Simulation summary

With rev-vdW-DF2//r²SCAN+rVV10, we obtain for a neutral Bi atom on Si's site in clean strained Si(001)-(2×1), ε∥ = −1.5% (A = 2.29 nm² per surface cell) (remark: r2SCAN+rVV10 missed its lab check; may include the trapping of the dopant's carrier; the reference's carrier lies at the surface, so it depends on that one's depth) a segregation energy from the ninth atomic layer to the sixth atomic layer (negative if favourable) of -0.13 eV.